Computed values

HSE06 ΔSCF on r²SCAN geometries run on a-InGaZnO4, In atom (neighbours O at 2.12, 2.12, 2.14 and 2.16 Å; H at 1.80 Å; nearest metal Zn at 2.98 Å; 1.8 Å from the defect) at interstitial H (charge -1; as H on metal; nearest metals In at 1.8 Å, In at 2.2 Å, Zn at 2.4 Å, Ga at 3.1 Å and Ga at 3.3 Å) (remark: not checked against measurements; a learned potential made the glass; usually not the lowest form at this charge; includes a lasting rearrangement of the glass; without the cell's charged background, about 0.2 eV higher per unit of positive charge) finished: In 3d BE shift vs. mean In BE of the defect-free film = 0.05 eV
r²SCAN ΔSCF run on amorphous In-Ga-Zn oxide (In:Ga:Zn = 1:2:1), In atom (with a share of the trapped electrons; neighbours O at 2.13, 2.19 and 2.25 Å; nearest metal Ga at 2.88 Å; 2.83 Å from the defect) at interstitial H (charge -1; as a hydroxyl; nearest metals Ga at 2.4 Å, Ga at 2.4 Å, In at 2.8 Å, Ga at 2.9 Å and Ga at 3.0 Å) (remark: not checked against measurements; a learned potential made the glass; it may ionize in a larger cell; metals trap two of the electrons, and in HSE06 such forms are almost never as stable as charge +1; includes a lasting rearrangement of the glass; without the cell's charged background, about 0.2 eV higher per unit of positive charge) finished: In 3d BE shift vs. mean In BE of the defect-free film = -0.90 eV
HSE06 ΔSCF on r²SCAN geometries run on amorphous In-Zn mixed oxide with a molar In-to-Zn ratio of 1:5, In atom (neighbours O at 2.09, 2.10, 2.20, 2.21 and 2.21 Å; nearest metal Zn at 2.97 Å), quenched, defect-free, sample ID 4 (remark: not checked against measurements; a learned potential made the glass) finished: In 3d BE shift vs. mean In BE of the defect-free film = -0.08 eV
HSE06 ΔSCF on r²SCAN geometries run on amorphous In-Ga mixed oxide with a molar In-to-Ga ratio of 1:2, In atom (neighbours O at 2.08, 2.19, 2.19, 2.21, 2.27 and 2.47 Å; nearest metal Ga at 3.12 Å; 3.1 Å from the defect) at interstitial H (charge +1; as a hydroxyl; nearest metals Ga at 2.4 Å, In at 2.6 Å, In at 2.7 Å, In at 2.9 Å and Ga at 3.1 Å) (remark: not checked against measurements; a learned potential made the glass; without the cell's charged background, about 0.2 eV higher per unit of positive charge) finished: In 3d BE shift vs. mean In BE of the defect-free film = 0.24 eV